First-principles data

Compound; Space group; Method; L* value; a* value; b* (CIELAB color); Chroma C*
AlPt₅Sc₆; P2/m, monoclinic; r²SCAN; 72; 5; 16; 16
NiPdTaTe3; P21/m; r2SCAN+rVV10; 70; 1; -1; 1
Rh₃Ni₂La; P6/mmm, hexagonal; r²SCAN; 86; -2; 4; 5
TiFe2Pt3; Pmmm; r²SCAN; 82; -1; 2; 2